## gas-phase addition reaction of VOCl$_3$ with CH$_3$OH giving V(CH$_3$O)(OH)Cl$_3$
r2SCAN-D4//ωB97X-D3(BJ) results
remark: not checked against measurements
enthalpy change from reactants to products at 298 K: 13.7 kJ/mol

## rock-salt MgO with 2 Al on Mg sites and 2 N on O sites in a 16-formula-unit supercell, lowest arrangement found, stress-free, space group Fmmm, pseudocubic axes a ≤ b ≤ c
r2SCAN+rVV10 results
remark: this method missed its lab check
soft-mode frequency along the a axis: 220 cm⁻¹
b-axis soft-mode frequency: 220 cm⁻¹
frequency of the soft mode polarized along c: 234 cm⁻¹
soft-mode fraction of the ionic dielectric constant along a: 0.20
ratio of the soft-mode dielectric strength to the ionic permittivity along b: 0.20
proportion of the ionic dielectric response along c arising from the soft phonon: 0.12

## amorphous indium gallium zinc oxide with an atomic ratio of In:Ga:Zn = 1:4:1, In atom (bonded to 6 O; 3.91 Å from the defect) at an O vacancy holding two H (charge 0; as two H on metals; the missing O was bonded to 2 Ga and 1 Zn; nearest metals Ga at 1.8 Å, Ga at 2.4 Å, Zn at 2.6 Å, Ga at 3.0 Å and Ga at 3.6 Å)
LAK on r2SCAN geometries results
remark: such values missed their lab check, which had only other elements; a learned potential made the glass; includes a lasting rearrangement of the glass
C_Q(¹¹⁵In): 218 MHz

## gas-phase dissociative electron attachment e⁻ + GaCl2(iPr-amd) → GaCl(iPr-amd) + Cl⁻, iPr-amd: N,N'-diisopropylacetamidinato
B2GP-PLYP-D3(BJ)//ωB97X-D3(BJ) results
remark: not checked against measurements
thermodynamic energy threshold E$_{thr}$ at 0 K: 1.06 eV

## reaction Hf(N(CH3)2)3(NH2)* + H* → Hf(N(CH3)2)2(NH2)* + HN(CH3)2* on Hf/N-terminated HfN(100)
optB88-vdW//rev-vdW-DF2 results
remark: the same calculation in rev-vdW-DF2 missed its lab check; a much lower path may exist
ΔE‡ from the separately adsorbed reactants: 2.51 eV

## β-Si$_3$N$_4$(0001) functionalized with 6.0 F/nm² and 6.0 NH/nm², one impact of a neutral 50 eV Ar atom, incident along the normal, on a line that passes 0.15 Å from H 0.7 Å above the top and 0.52 Å from N 0.2 Å below the top, slab at 0 K
RPBE on r2SCAN geometries results
remark: not checked against measurements; one trajectory, not a mean
energy of the relaxed post-impact slab and all outgoing species at rest, relative to the initial slab plus the isolated projectile: 4.67 eV

## bare rutile SnO2(110), ordered monolayer of the phosphonic acid C8H19O3P (R-PO(OH)2 → RPO3H* + H*, R = octyl, H* on a surface anion), 3.11 molecules per nm², 2 per cell
BEEF-vdW on rev-vdW-DF2 geometries results
remark: not checked against measurements; sensitive to the slab's thickness; a proton has passed between the heads, so the equation gives their average form
SAM formation energy per molecule vs the unfunctionalized surface and gas-phase precursor (negative if exothermic): -3.22 eV

## baddeleyite-type hafnium(IV) oxide, carbon–lithium complex (C$_{O}$–Li$_{i}$), charge +1, on the O site with 4 Hf at 2.14 to 2.25 Å
r2SCAN meta-GGA results
remark: such values missed their lab check
initial-state O 1s core-level binding energy shift relative to the pristine crystal for an atom 1.5 Å from the defect center: 1.76 eV
initial-state O 1s core-level binding energy shift relative to the pristine crystal for an atom 2.1 Å from the defect center: 0.15 eV
initial-state O 1s core-level binding energy shift relative to the pristine crystal for an atom 2.3 Å from the defect center: 0.26 eV
initial-state O 1s core-level binding energy shift relative to the pristine crystal for an atom 2.8 Å from the defect center: 0.30 eV
initial-state O 1s BE shift vs. pristine bulk (one atom at 3.0 Å from the defect center, lower-valued of 2 distinct environments there): 0.25 eV
initial-state O 1s core-level binding energy shift relative to the pristine crystal for an atom 3.0 Å from the defect center (higher value of 2 inequivalent site types at that distance): 0.35 eV

## Ga(C$_2$H$_5$)$_3$ + CH$_3$CH$_2$OH → Ga(CH$_3$CH$_2$O)(C$_2$H$_5$)$_2$ + C$_2$H$_6$ TS (protolysis, gas phase), singlet path
ωB97X-D3(BJ) results
modulus of the imaginary frequency ω‡: 1383 cm⁻¹
Ga···H separation in the additional bonding contact between the reactants: 1.85 Å
Mayer bond order of the additional Ga–H bond between the two reactants: 0.12
Hirshfeld partial charge summed over the first reactant's atoms: 0.04 e

## free h-BN monolayer in vacuum, one impact of a neutral 5 eV F atom, incident along the normal, aimed at a point 0.1 Å from the highest B atom, on a line that passes 0.10 Å from B at the top and 1.38 Å from N at the top, slab at 0 K, depths below the host's highest atom, negative above it
r2SCAN molecular dynamics results
remark: one trajectory, not a mean
change in potential energy ΔU at t = 76.8 fs: 1.61 eV
change in potential energy ΔU at t = 118.8 fs: 2.58 eV

## an O vacancy near the interface of amorphous La2O3 on amorphous SiO2, 1.2 Å into the amorphous SiO2 from interface 1, total charge 0, reaction: Si-Si + H2O → Si-OH + H-Si
r2SCAN+rVV10 results
remark: one path at one site in one model; not checked against measurements
energy of the final state with respect to the neutral site plus free H$_2$O: -1.96 eV

## perovskite (SrTiO$_3$)_8 containing 1 Sr-site Ba and 1 Ti-site Hf, one quasi-random cell, stress-free, space group R3
DFT (PBEsol) results
remark: not checked against measurements
ω$_{min}$ of the optical phonons at Γ (40-atom cell, nonanalytic term excluded): 70 cm⁻¹
maximum optical phonon frequency at Γ (40-atom cell, LO–TO splitting neglected): 833 cm⁻¹

## interstitial H in amorphous In-Y-O with an In/Y atomic ratio of 5/1, mean over sites
HSE06 + transition-state theory with r2SCAN prefactors results
remark: a learned potential made the glass; not checked against measurements; leaves out hops that are too fast for the theory, which lowers the mean
log10 of the intersite proton jump rate in Hz at 400 °C, lowest-barrier hop between O sites, charge state +1: 8.1

## alpha-aluminum(III) oxide (space group No. 167), carbon–lanthanum complex (C$_{Al}$–La$_{Al}$), charge 0, spin 1/2, about C1 symmetry, nucleus: O with 1 C at 1.42 Å and 3 Al at 1.90 to 2.11 Å, 1.42 Å from the atom with the most spin
HSE06 hybrid DFT results
¹⁷O isotropic hyperfine coupling constant: -36.8 MHz
uniaxial hyperfine constant b of the oxygen-17 nucleus (A∥ = a + 2b): -10.7 MHz
quadrupolar coupling constant χ of oxygen-17: -7.58 MHz
η$_Q$: 0.23
local spin population from Voronoi analysis: 0.054 electrons
s-orbital spin population in the atom's PAW sphere: 0.004 electrons

## MgZnO$_2$ (Pmc2₁) with 6.25% Ce substitution for Mg (1.3×10²¹ cm⁻³), ordered alloy, periodic array of neutral dopants, at the undoped r2SCAN lattice, no spin-orbit coupling
TASK on r2SCAN geometries results
remark: not checked against measurements; one dopant per cell can't show mixed charge states
number of free electrons donated by each dopant atom: 1

## substrate-free ZrO$_2$ film 8 cation layers thick, cut parallel to the (112) plane of the tetragonal P42/nmc crystal, indexed on a 3.6 × 3.6 × 5.2 Å cell, with 4 H2O taken up on each face per 37 Å² cell
r2SCAN+rVV10 results
remark: this method missed its lab check; the bare film is only metastable; it may have no barrier to the lower form; only metastable
mean H$_2$O uptake energy per molecule, relative to the adsorbate-free film (negative if downhill): -1.461 eV

## Mg3CdTe4 (space group P-43m), interstitial W, an ordered alloy, in the growth that favours it most, with chemical potentials relative to the elements of 0 eV for W
r2SCAN+rVV10 with HSE06 band edges results
remark: a lower state may be missing; an unsure finite-size correction; not checked against measurements
formation energy E$_f$ of the defect with charge +4 for a Fermi level at the top of the valence band: 2.44 eV
formation energy E$_f$ of the defect with charge +3 for a Fermi level at the top of the valence band: 2.08 eV

## Si–N bond cleavage in Si(CH$_3$)$_3$-NHSiH$_3$ (SiCN cluster model) by OH⁻ and N(CH$_3$)$_4$⁺ in aqueous solution, 3 further explicit waters, etchant at 1 mol/L, its parts already together, associative path
ωB97M-V/SMD//B3LYP-D4 results
remark: this method missed its lab check; the change with temperature is unreliable; ωB97M-V's Si-N barriers are far below those from measured etch rates
Gibbs free energy barrier at 80 °C (largest rise from the reactants or any preceding minimum): 99.8 kJ/mol
common logarithm of the transition-state theory (TST) rate per bond per second with 1 molar pre-associated etchant at 80 °C: -1.9

## amorphous In-Ga-Zn oxide (In:Ga:Zn = 2:1:3), O atom (bonded to 1 In and 3 Zn; 2.74 Å from the defect) at interstitial H (charge -1; as H on metal; nearest metals Ga at 1.6 Å, In at 1.9 Å, Zn at 2.7 Å, Zn at 3.0 Å and Ga at 3.2 Å)
LAK on r2SCAN geometries results
remark: such values missed their lab check; a learned potential made the glass; usually not the lowest form at this charge
¹⁷O QCC (C_Q): 2.09 MHz

## substrate-free ZrO$_2$ film 6 cation layers thick, cut parallel to the (101) plane of the tetragonal P42/nmc crystal, indexed on a 3.6 × 3.6 × 5.2 Å cell, with 2 H2O taken up on each face, doped with 1 Si for Zr per 45 Å² cell, dopants in the second cation layer
LDA on r2SCAN+rVV10 geometries results
remark: not checked against measurements; sensitive to the arrangement of H
change in vacuum-level offset upon doping (face nearer the dopants minus far face): 0.29 eV

## gas-phase protonolysis TS for PtCl2(CO)2 + CH3C(O)OH → Pt(CH3C(O)O)Cl(CO)2 + HCl, spin multiplicity 1, reaction step 1/2
ωB97X-D3(BJ) results
separation of the hydrogen and chlorine atoms between which the reaction forms a bond: 1.84 Å
H-Cl Mayer bond order (bond formed by the reaction): 0.27

## clean CaO(100), reaction Ca* + MoF6(g) → [1 Mo in Ca's place, with 4 F adsorbed]* + CaF2(g) at a top Ca atom (originally bonded to 5 O), 1.37 nm² cell
rev-vdW-DF2//r2SCAN+rVV10 results
remark: not checked against measurements
reaction energy for the conversion step: -4.31 eV

## Al(CH$_3$)$_3$ + Ti(CH$_3$)Cl$_3$ → Al(CH$_3$)$_3$Cl + Ti(CH$_3$)Cl$_2$ reaction with all species adsorbed on Al-terminated Al$_3$Ti(110)
r2SCAN+rVV10//rev-vdW-DF2 results
remark: the same calculation in rev-vdW-DF2 missed its lab check; the program warned about an electronic state; only an estimate, as no saddle converged; further bonds break past the saddle
ΔE‡ from the separately adsorbed reactants: 1.50 eV

## antipolar orthorhombic HfO$_2$ (space group Pbca) doped with Y on 12.5% of cation sites and compensating vacancies on 3.12% of O sites, dopants filling successive adjacent cation planes stacked along the polar-phase b axis, stress-free, Hf28Y4O62 cell
r2SCAN+rVV10 results
average volume per cation: 33.73 Å^3